{"compound": "GaAs(110), with one OH on each top Ga and one H on each top As", "system": "Si atom (in C3H9Si; bonded to 3 C, and to O of the surface) of the adsorbed product of the step O-H* + SiMe3(NMe2) → O-SiMe3* + HNMe2, coverage 0.74 per nm²", "method": "r2SCAN ΔSCF on r2SCAN+rVV10 geometries", "remark": "not checked against measurements; the surface is metastable, as it has a lower form; the product may have lower forms", "Si 2p3/2 binding energy shift with respect to Si bound to one N and 3 C in gaseous (dimethylamino)trimethylsilane [eV]": -0.76, "initial-state part of the Si 2p3/2 shift (relative to Si bonded to N and 3 C in gaseous SiMe3(NMe2)) [eV]": 0.38, "final-state (screening) part of the Si 2p3/2 shift (relative to Si bonded to N and 3 C in gaseous SiMe3(NMe2)) [eV]": -1.14}
{"compound": "bare NiAl(110)", "system": "Si atom (in Cl2HSi; bonded to H and 2 Cl, and to Ni of the surface) of reacted SiHCl3 (split into Cl2HSi (on Ni) and Cl (on Al and Ni)), coverage 1.08 per nm²", "method": "r2SCAN ΔSCF on r2SCAN+rVV10 geometries", "remark": "not checked against measurements; other products may be lower", "Si 2p3/2 core-level shift relative to Si bonded to H and 3 Cl in gas-phase SiHCl3, with the work function of the adsorbate-free surface added [eV]": -3.71, "initial-state part of the Si 2p3/2 shift (relative to Si bonded to H and 3 Cl in gaseous SiHCl3, after adding the adsorbate-free surface's work function) [eV]": -0.80, "final-state (screening) part of the Si 2p3/2 shift (relative to Si bonded to H and 3 Cl in gaseous SiHCl3, after adding the adsorbate-free surface's work function) [eV]": -2.91}
{"compound": "hydroxylated (-111) surface of monoclinic HfO2 with 2.3 terminal and 2.3 bridging OH groups per nm²", "system": "Si atom (bonded to 4 F, and to 2 O of the surface) of intact adsorbed SiF4, surface coverage 0.76 nm⁻²", "method": "PBEsol ΔSCF on r2SCAN+rVV10 geometries", "remark": "not checked against measurements", "Si 2p3/2 BE shift from Si with 4 bonded F neighbors in SiF4 vapor [eV]": -3.48}
{"compound": "amorphous Si3N4 bearing 4.3 NH2 groups and 4.3 NH groups per square nanometer", "system": "Si atom (in F3Si; bonded to 3 F, and to N of the surface) of reacted SiF4 (split into F3Si (on N) and F (on Si)), surface coverage 0.86 nm⁻²", "method": "PBEsol ΔSCF on r2SCAN+rVV10 geometries", "remark": "not checked against measurements; one small patch, and a learned potential made the glass; the surface is metastable, as it has a lower form; other products may be lower", "Si 2p3/2 BE shift from Si with 4 bonded F neighbors in SiF4 vapor [eV]": -3.95}
{"compound": "RuAl(110) (clean surface)", "system": "Si atom (bonded to 2 C and 2 Cl) of intact adsorbed SiMe2Cl2, surface coverage 1.00 nm⁻²", "method": "PBEsol ΔSCF on r2SCAN+rVV10 geometries", "remark": "not checked against measurements; at best metastable, as a reacted form is lower", "core-level Si 2p3/2 binding-energy shift (relative to Si bonded to 2 C and 2 Cl in gaseous SiMe2Cl2, after adding the adsorbate-free surface's work function) [eV]": -1.00}
{"compound": "clean (100) surface of silicon with p(2×2) ordering of buckled dimers", "system": "Si atom (in H2ISi; bonded to 2 H and I, and to Si of the surface) of reacted SiH2I2 (split into H2ISi (on Si) and I (on Si)), surface coverage 0.85 nm⁻²", "method": "HSE06 ΔSCF on r2SCAN+rVV10 geometries", "remark": "not checked against measurements; other products may be lower; less sure, as electrons probably drifted into a level that the hole pulls down", "Si 2p3/2 CLS (reference: Si bonded to 2 H and 2 I in SiH2I2 gas) [eV]": -1.93}
{"compound": "bare MgO(100)", "system": "Si atom (bonded to 4 Cl, and to O of the surface) of intact adsorbed SiCl4, coverage 0.71 per nm²", "method": "PBEsol ΔSCF on r2SCAN+rVV10 geometries", "remark": "not checked against measurements; a bond of the surface opens", "Si 2p3/2 BE shift from Si with 4 bonded Cl neighbors in SiCl4 vapor [eV]": -2.26}
{"compound": "Ir(111), with a quarter layer of O in fcc hollows (2×2)", "system": "Si atom (bonded to 4 C) of intact adsorbed SiMe4, coverage 0.98 per nm²", "method": "PBEsol ΔSCF on r2SCAN+rVV10 geometries", "remark": "not checked against measurements", "core-level Si 2p3/2 binding-energy shift (relative to Si bonded to 4 C in gaseous SiMe4, after adding the adsorbate-free surface's work function) [eV]": -0.37}
{"compound": "α-cristobalite SiO2(101) surface with 2.4 OSi(CH3)3 and 2.4 OH groups per nm²", "system": "Si atom (in C3H9Si; bonded to 3 C, and to O of the surface) of the adsorbed product of the step O-H* + SiMe3(NMe2) → O-SiMe3* + HNMe2, surface coverage 0.61 nm⁻²", "method": "r2SCAN ΔSCF on r2SCAN+rVV10 geometries", "remark": "not checked against measurements; one of several forms of this termination; the product may have lower forms", "Si 2p3/2 binding energy shift with respect to Si bound to one N and 3 C in gaseous (dimethylamino)trimethylsilane [eV]": -0.17, "initial-state part of the Si 2p3/2 shift (relative to Si bonded to N and 3 C in gaseous SiMe3(NMe2)) [eV]": 0.48, "final-state (screening) part of the Si 2p3/2 shift (relative to Si bonded to N and 3 C in gaseous SiMe3(NMe2)) [eV]": -0.65}
{"compound": "adsorbate-free Cu(111)", "system": "Si atom (bonded to 3 H and N) of intact adsorbed trisilylamine, surface coverage 1.14 nm⁻²", "method": "r2SCAN ΔSCF on r2SCAN+rVV10 geometries", "remark": "not checked against measurements", "Si 2p3/2 core-level shift with respect to gaseous SiH3(NSi2H6) (its Si bound to 3 H and N) after addition of the adsorbate-free surface work function [eV]": -1.17, "initial-state part of the Si 2p3/2 shift (relative to Si bonded to 3 H and N in gaseous SiH3(NSi2H6), after adding the adsorbate-free surface's work function) [eV]": 0.97, "final-state (screening) part of the Si 2p3/2 shift (relative to Si bonded to 3 H and N in gaseous SiH3(NSi2H6), after adding the adsorbate-free surface's work function) [eV]": -2.14}
{"compound": "amorphous InGaZnO4 with 6.9 OH per nm²", "system": "Si atom (in SiH2; bonded to 2 H, and to 2 O of the surface) of the adsorbed product of the step O-H* + O-SiH3* → (O)2SiH2* + H2 (earlier: SiH3(NiPr2) binds at O-H and loses NiPr2 as HNiPr2), coverage 0.86 per nm²", "method": "PBEsol ΔSCF on r2SCAN+rVV10 geometries", "remark": "not checked against measurements; one small patch, and a learned potential made the glass; the surface is metastable, as it has a lower form; the product may have lower forms", "Si 2p3/2 core-level shift with respect to gaseous SiH3(NiPr2) (its Si bound to 3 H and N) [eV]": -0.49}
{"compound": "bare C54-TiSi2(001)", "system": "Si atom (in H7NSi3; bonded to 3 H and N, and to Ti of the surface) of reacted trisilylamine (split into H8NSi3 (on Si and Ti) and H (on Si and Ti)), coverage 0.64 per nm²", "method": "r2SCAN ΔSCF on r2SCAN+rVV10 geometries", "remark": "not checked against measurements; the thin slab distorts; the surface is metastable, as it has a lower form; other products may be lower", "Si 2p3/2 core-level shift with respect to gaseous SiH3(NSi2H6) (its Si bound to 3 H and N) after addition of the adsorbate-free surface work function [eV]": -2.08, "initial-state part of the Si 2p3/2 shift (relative to Si bonded to 3 H and N in gaseous SiH3(NSi2H6), after adding the adsorbate-free surface's work function) [eV]": 0.38, "final-state (screening) part of the Si 2p3/2 shift (relative to Si bonded to 3 H and N in gaseous SiH3(NSi2H6), after adding the adsorbate-free surface's work function) [eV]": -2.46}
{"compound": "bare NiSi(010), in the setting Pnma, whose b is the shortest axis", "system": "Si atom (in C3H9Si; bonded to 3 C, and to Si of the surface) of reacted SiMe3Cl (split into C3H9Si (on Si) and Cl (on Si)), coverage 0.89 per nm²", "method": "RPBE ΔSCF on r2SCAN+rVV10 geometries", "remark": "not checked against measurements; the thin slab distorts; the surface is metastable, as it has a lower form; other products may be lower", "Si 2p3/2 core-level shift relative to Si bonded to 3 C and Cl in gas-phase SiMe3Cl (adsorbate-free surface's work function added) [eV]": -2.80}
{"compound": "amorphous Al2O3 with 7.2 OH per nm²", "system": "Si atom (bonded to N and 3 C) of intact adsorbed trimethyl(pyrrolidino)silane, coverage 0.90 per nm²", "method": "PBEsol ΔSCF on r2SCAN+rVV10 geometries", "remark": "not checked against measurements; one small patch, and a learned potential made the glass; the surface is metastable, as it has a lower form; a bond of the surface opens", "core-level Si 2p3/2 binding-energy shift (relative to Si bonded to N and 3 C in gaseous SiMe3(NC4H8)) [eV]": 0.65}
{"compound": "adsorbate-free W(110)", "system": "Si atom (bonded to H and 3 Cl) of intact adsorbed SiHCl3, surface coverage 0.88 nm⁻²", "method": "PBEsol ΔSCF on r2SCAN+rVV10 geometries", "remark": "not checked against measurements; at best metastable, as a reacted form is lower", "Si 2p3/2 core-level shift relative to Si bonded to H and 3 Cl in gas-phase SiHCl3, with the work function of the adsorbate-free surface added [eV]": -1.70}
{"compound": "adsorbate-free (111) surface of CoSi2 with Si/Co/Si as its top three atomic layers", "system": "Si atom (in C8H21N2Si; bonded to H and 2 N, and to Co of the surface) of reacted SiH2(NEt2)2 (split into C8H21N2Si (on Co and Si) and H (on Co)), surface coverage 0.91 nm⁻²", "method": "PBEsol ΔSCF on r2SCAN+rVV10 geometries", "remark": "not checked against measurements; other products may be lower", "core-level Si 2p3/2 binding-energy shift (relative to Si bonded to 2 H and 2 N in gaseous SiH2(NEt2)2, after adding the adsorbate-free surface's work function) [eV]": 0.05}
{"compound": "bare TiN(100)", "system": "Si atom (bonded to 3 Cl, and to N of the surface) of intact adsorbed Si2Cl6, coverage 0.86 per nm²", "method": "PBEsol ΔSCF on r2SCAN+rVV10 geometries", "remark": "not checked against measurements; partly dissociated, with a bond stretched by over 18%", "ΔBE(Si 2p3/2) vs. Si bonded to 3 Cl and Si in Si2Cl6(g) after adding Φ of the adsorbate-free surface [eV]": -5.23}
{"compound": "adsorbate-free Rh(111)", "system": "Si atom (in C4H13NSi2; bonded to N and 3 C) of reacted SiMe3(NHSiMe3) (split into C4H13NSi2 (on Rh) and 2 × CH3 (on Rh)), surface coverage 1.01 nm⁻²", "method": "PBEsol ΔSCF on r2SCAN+rVV10 geometries", "remark": "not checked against measurements; other products may be lower; the hole is probably overscreened in this small cell", "core-level Si 2p3/2 binding-energy shift (relative to Si bonded to N and 3 C in gaseous SiMe3(NHSiMe3), after adding the adsorbate-free surface's work function) [eV]": 0.22}
{"compound": "adsorbate-free Co(0001)", "system": "Si atom (in H5NSi3; bonded to H and N, and to 3 Co of the surface) of reacted trisilylamine (split into H8NSi3 (on Co) and H (on Co)), surface coverage 1.19 nm⁻²", "method": "RPBE ΔSCF on r2SCAN+rVV10 geometries", "remark": "not checked against measurements; other products may be lower", "Si 2p3/2 core-level shift with respect to gaseous SiH3(NSi2H6) (its Si bound to 3 H and N) after addition of the adsorbate-free surface work function [eV]": -1.90}
{"compound": "adsorbate-free Mo(110)", "system": "Si atom (bonded to 2 H, and to 3 Mo of the surface) of intact adsorbed SiH4, surface coverage 0.89 nm⁻²", "method": "PBEsol ΔSCF on r2SCAN+rVV10 geometries", "remark": "not checked against measurements; partly dissociated, with a bond stretched by over 18%; at best metastable, as a reacted form is lower", "Si 2p3/2 binding energy shift relative to Si bonded to 4 H in gas-phase SiH4, with the work function of the adsorbate-free surface added [eV]": -2.22}
{"compound": "Ru(0001)-p(2×2)-O (θ = 1/4, hcp sites)", "system": "Si atom (bonded to 3 H and N, and to Ru of the surface) of intact adsorbed SiH3(NiPr2), surface coverage 0.99 nm⁻²", "method": "RPBE ΔSCF on r2SCAN+rVV10 geometries", "remark": "not checked against measurements; at best metastable, as a reacted form is lower", "Si 2p3/2 core-level shift with respect to gaseous SiH3(NiPr2) (its Si bound to 3 H and N) after addition of the adsorbate-free surface work function [eV]": -0.77}
{"compound": "hydroxyl-covered anatase TiO2(001) with a terminal OH density of 4.7 × 10¹⁴ cm⁻²", "system": "Si atom (bonded to N and 3 C) of intact adsorbed SiMe3(NMe2), surface coverage 0.78 nm⁻²", "method": "PBEsol ΔSCF on r2SCAN+rVV10 geometries", "remark": "not checked against measurements; the real surface's full reconstruction is left out; at best metastable, as a reacted form is lower", "Si 2p3/2 binding energy shift with respect to Si bound to one N and 3 C in gaseous (dimethylamino)trimethylsilane [eV]": 0.00}
{"compound": "bare AlN(10-10)", "system": "Si atom (in C3H9Si; bonded to 3 C, and to N of the surface) of the adsorbed product of the step SiMe3(NMe2) → SiMe3* + NMe2*, coverage 1.08 per nm²", "method": "HSE06 ΔSCF on r2SCAN+rVV10 geometries", "remark": "not checked against measurements; the product may have lower forms", "Si 2p3/2 binding energy shift with respect to Si bound to one N and 3 C in gaseous (dimethylamino)trimethylsilane [eV]": -0.12}
{"compound": "hydroxylated (-111) surface of monoclinic ZrO2 with 4.5 bridging OH groups per nm²", "system": "Si atom (in C3H7Cl2Si; bonded to C and 2 Cl, and to 2 O of the surface) of reacted Si(nPr)Cl3 (split into C3H7Cl2Si (on O and Zr) and Cl (on Zr)), surface coverage 0.75 nm⁻²", "method": "HSE06 ΔSCF on r2SCAN+rVV10 geometries", "remark": "not checked against measurements; other products may be lower", "core-level Si 2p3/2 binding-energy shift (relative to Si bonded to C and 3 Cl in gaseous Si(nPr)Cl3) [eV]": -1.57}